Simulation summary

dehydrated a-SiO₂ (strained, exposed Si sites, 1.4 free OH nm⁻²), surface O atom (bonded to Si, and to Ta of the adsorbate; 0.5 Å below the adsorbate-free surface's top heavy atom) beside reacted Ta(NMe2)5 (split into C8H24N4Ta (on O) and C2H6N (on Si)), adsorbed at an areal density of 0.69/nm² by PBEsol ΔSCF on r2SCAN+rVV10 geometries (remark: its lab check passed, but had no case like this; one small patch, and a learned potential made the glass; the surface is metastable, as it has a lower form; other products may be lower) -> O 1s core ionization energy (relative to the vacuum level of the surface with no adsorbate, calibrated using one experimental peak) 536.00 eV, O 1s relative binding energy (substrate line set to zero) -2.17 eV